Simulation summary

- rhombohedral KCdN₃O₆ [R3]: r2SCAN V_zz(N) -11.0 ×10²¹ V/m², asymmetry parameter of the electric field gradient at N 0.32, absolute value of the nuclear quadrupole coupling constant of nitrogen 5.42 MHz, highest ν_NQR(N) 4.49 MHz
- tetragonal GaNbPd₂ [P4/mmm]: r2SCAN V_zz(Pd) 1.90 ×10²¹ V/m², asymmetry parameter of the electric field gradient at Pd 0.00, absolute value of the nuclear quadrupole coupling constant of palladium 30.3 MHz, highest ν_NQR(Pd) 9.09 MHz, V_zz(Nb) -2.06 ×10²¹ V/m², asymmetry parameter of the electric field gradient at Nb 0.00